First-principles data

Compound  Symmetry  System  Theory  Remark  Result
HfTa2SiC4  P3m1, No. 156  -  LAK  -  DOS near E_F (about ±0.2 eV) 0.184 states/eV per atom
MoN  P63/mmc  -1.5% biaxial strain in the (11-20) plane  PBEsol  -  DOS near E_F (about ±0.2 eV) 0.368 states/eV per atom; energy relative to the unstrained structure 11.27 meV per atom; mean biaxial stress (tension positive) -12.50 GPa
CrPt2Sn  Fm-3m, No. 225  -  vdW-DF-cx  not the ground state  DOS near E_F (about ±0.2 eV) 0.609 states/eV per atom; ⟨v_F⟩ 5.271 10⁵ m/s; spin polarization near E_F 28.16 %; highest spin moment of any atom 3.256 Bohr magnetons
HfZrSTeSe2  Pm  -  rev-vdW-DF2  -  DOS near E_F (about ±0.2 eV) 0.139 states/eV per atom
HfMoPtS6  P3m1, No. 156  -  r2SCAN  -  DOS near E_F (about ±0.2 eV) 0.167 states/eV per atom
ZnPb3S3Se  Pmmm, No. 47  -  PBEsol  -  DOS near E_F (about ±0.2 eV) 0.046 states/eV per atom
FeSi-type chromium monosilicide  -  -3% [110] uniaxial strain  BEEF-vdW  -  DOS near E_F (about ±0.2 eV) 1.084 states/eV per atom; energy relative to the unstrained structure 11.66 meV per atom; σ (uniaxial, tension positive) -10.19 GPa
Co3PtGe4  C2/m, No. 12  same cell size and shape as Co3NiGe4  HSE12s  -  DOS near E_F (about ±0.2 eV) 0.233 states/eV per atom
LaLi3Al2  P6/mmm  +1% uniaxial strain along [11-20]  HSE06  doubtful: the cells may differ in a second way, such as a distortion that only some of them made, so their differences needn't come from the stated change  DOS near E_F (about ±0.2 eV) 0.512 states/eV per atom
NiPd5  C2/m, No. 12  same cell size and shape as PtPd5  r2SCAN  doubtful  DOS near E_F (about ±0.2 eV) 1.304 states/eV per atom; spin polarization near E_F -74.43 %
RuO2  P42/mnm  -  r2SCAN  -  DOS near E_F (about ±0.2 eV) 0.505 states/eV per atom
CuSbAs2  I-42d, No. 122  (001) in-plane biaxial strain of +3%  PBEsol  -  DOS near E_F (about ±0.2 eV) 0.188 states/eV per atom; energy relative to the unstrained structure 10.44 meV per atom; mean biaxial stress (tension positive) 2.292 GPa